orthorhombic BaNi₂Ge (Cmcm) was studied in r²SCAN, where its average interband ε2 from 800 to 2500 nm equals 19.9, its mean absorption cross section per unit volume of a small sphere in water at wavelengths from 700 to 1350 nm equals 5.0 μm² per μm³ and its mean absorption cross section per unit volume of a small sphere in water at wavelengths from 400 to 700 nm equals 21.9 μm² per μm³.

cubic LiHfRh₂ (Fm3̄m) was studied in r²SCAN, where its average interband ε2 from 800 to 2500 nm equals 36.3, its mean absorption cross section per unit volume of a small sphere in water at wavelengths from 700 to 1350 nm equals 3.9 μm² per μm³ and its mean absorption cross section per unit volume of a small sphere in water at wavelengths from 400 to 700 nm equals 18.9 μm² per μm³.

Within r²SCAN, defect pyrochlore CsW₂O₆ is found to have an average interband ε2 from 800 to 2500 nm of 5.9, a mean absorption cross section per unit volume of a small sphere in water at wavelengths from 700 to 1350 nm of 11.6 μm² per μm³ and a mean absorption cross section per unit volume of a small sphere in water at wavelengths from 400 to 700 nm of 1.3 μm² per μm³.